Compound	Space group	System	Theory	Specific surface energy [J/m²]
Zr3Ti2Ag	#123	(101)-oriented surface, d_slab = 11.9 Å	MACE-MPA-0 (machine-learned potential)	1.52
La3Pt2NiZnSn2	Amm2	(010) surface, 6.5 Å film	DFT (PBEsol)	1.11